## AcZn2PAs2N2 (Fmm2)
PBEsol results
remark: doubtful: the cell and its end members may not have kept one structure
formation energy referenced to the I-42m phases of AcZn2PN4 and AcZn2PAs4: 165.3 meV per atom